Computed values

crystal & space group & case & functional & substitution energy [eV] \\
\hline
monoclinic Ga$_{3}$Al$_{5}$P$_{5}$As$_{3}$ & No. 8 & silicon-on-gallium substitution (SiGa) (site 3 of 3), 1/6 substitution & r2SCAN & 1.64 \\